crystal; space group; system; observed; theory; result
VMo (110); P4/nmm, #129; 10.8 Å thin film; -; MS-B86bl; workfunction 4.53 eV
Cs₂ZnSnTe₄ (100); I4̄2m, #121; 13.5 Å thin film; -; DFT (LDA); ionization energy 5.32 eV
rock-salt barium monoxide; -; -; longitudinal speed of sound 4.523 km/s (rock salt, 298 K, adiabatic, Hill average of single-crystal constants, ultrasonic pulse), transverse speed of sound 2.473 km/s (rock salt, 280 K, adiabatic, Hill average of single-crystal constants, ultrasonic pulse), Debye temperature 297 K (rock salt, 296 K, from elastic constants, Hill average of single-crystal constants); DFT (LDA); "polycrystalline longitudinal elastic wave velocity vl 4.686 km/s; transverse elastic wave velocity in the polycrystal 2.502 km/s; Debye temperature from elastic wave velocities 306.0 K"
hafnium orthosilicate; I4₁/amd, #141; Mn at the Hf position (MnHf), 1 in every 6 substituted; -; DFT-PBEsol; "net spin magnetisation per cell 3 μB; maximum atom-resolved spin moment 3.149 μB"
Pd₃Se₄; C2/m, #12; -; -; DFT-PBEsol; E_f -0.32 eV/atom
Ti₃W₅; C2/m, #12; neutral C at an interstitial site (Cᵢ), in the titanium-rich limit, using a cell of 24 atoms; -; PET-OMat-S (machine-learned potential); defect formation enthalpy ΔHf -0.87 eV
Zr3AlC2 MAX phase; P63/mmc; -; -; r2SCAN-L; density of states within about 0.4 eV of the Fermi energy 0.289 states/eV per atom
Sc₃Si₅; P31m, #157; Ga at the Si position (GaSi) (6-fold site), 1 in every 15 substituted; -; r2SCAN+SOC; density of states within about 0.4 eV of the Fermi energy 0.324 states/eV per atom